rhombohedral ZnIn2SnO6 [R3]
functional: HSE06
theoretical widest DOS gap near the Fermi level E_F: 2.973 eV
theoretical electronic gap between occupied and empty levels: 2.973 eV